Calculated properties

We ran r²SCAN on TlCuO (I-4m2) and found that its electron density of states mass is 0.80 m_e, its effective density of conduction states at 300 K is 1.8e+19 per cm³, its distance to the next conduction band is 0.77 eV, its hole mass is 1.9 m_e, its hole density of states mass is 3.8 m_e and its effective density of valence states at 300 K is 1.9e+20 per cm³.
When Ti2Ca5N6 (No. 2) is calculated with r²SCAN, the electron density of states mass is 0.81 m_e, the effective density of conduction states at 300 K is 1.8e+19 per cm³, the distance to the next conduction band is 0.32 eV, the hole mass is 3.8 m_e, the hole density of states mass is 5.0 m_e and the effective density of valence states at 300 K is 2.8e+20 per cm³.
When SnMnCdCl6 (No. 163) is calculated with r2SCAN+U+rVV10, the electron density of states mass is 2.5 m_e, the effective density of conduction states at 300 K is 9.9e+19 per cm³, the distance to the next conduction band of its spin is 0.10 eV, the hole mass is 1.1 m_e, the hole density of states mass is 1.7 m_e and the effective density of valence states at 300 K is 5.5e+19 per cm³.
When FrSbBrF3 (No. 2) is calculated with r²SCAN, the electron density of states mass is 1.3 m_e, the effective density of conduction states at 300 K is 3.6e+19 per cm³, the distance to the next conduction band is 0.64 eV, the hole mass is 6.9 m_e, the hole density of states mass is 11 m_e and the effective density of valence states at 300 K is 9e+20 per cm³.
We ran r2SCAN+rVV10 on ReCs2O3Cl3 (No. 62) and found that its electron density of states mass is 11 m_e, its effective density of conduction states at 300 K is 9.3e+20 per cm³, its distance to the next conduction band is 0.00 eV, its hole mass is 2.1 m_e, its hole density of states mass is 8.6 m_e and its effective density of valence states at 300 K is 6.3e+20 per cm³.
We ran r2SCAN+rVV10 on CsRbPuBr6 (P-31c) and found that its electron density of states mass is 14 m_e, its effective density of conduction states at 300 K is 1.4e+21 per cm³, its distance to the next conduction band of its spin is 0.00 eV, its distance to the conduction bottom of the other spin is 1.12 eV, its hole mass is 3.8 m_e and its hole density of states mass is 5.0 m_e.
When In2SiF6 (No. 186) is calculated with r²SCAN, the electron density of states mass is 2.8 m_e, the effective density of conduction states at 300 K is 1.2e+20 per cm³, the distance to the next conduction band is 0.34 eV, the hole mass is 3.8 m_e, the hole density of states mass is 11 m_e and the effective density of valence states at 300 K is 9.6e+20 per cm³.
When Ca4GeN4 (No. 14) is calculated with r²SCAN, the electron density of states mass is 0.40 m_e, the effective density of conduction states at 300 K is 6.3e+18 per cm³, the distance to the next conduction band is 0.99 eV, the hole mass is 4.3 m_e, the hole density of states mass is 4.7 m_e and the effective density of valence states at 300 K is 2.6e+20 per cm³.